Calculated properties

| Compound | Symmetry | System | Method | Result |
|---|---|---|---|---|
| AuNi4 | R-3m | under an applied pressure of 8 GPa | PBEsol+DMFT | max. long-lived d moment (PM state) 0.369 Bohr magnetons; max. d-shell μ_inst 1.038 Bohr magnetons; quasiparticle mass enhancement factor m*/m_b 2.529 |
| Sn2TiS3Se3 | P3m1 | - | PBEsol+DMFT | max. long-lived d moment (PM state) 0.028 Bohr magnetons; max. d-shell μ_inst 1.431 Bohr magnetons |
| Zr3PtRh2Zn3 | P-62m | on the lattice of Zr3PtNi2Zn3 | PBEsol+DMFT | max. long-lived d moment (PM state) 0.045 Bohr magnetons; max. d-shell μ_inst 1.173 Bohr magnetons; quasiparticle mass enhancement factor m*/m_b 1.012 |
| MoZrN | Pmn21 | - | PBEsol+DMFT | max. long-lived d moment (PM state) 0.141 Bohr magnetons; max. d-shell μ_inst 1.769 Bohr magnetons; quasiparticle mass enhancement factor m*/m_b 1.110 |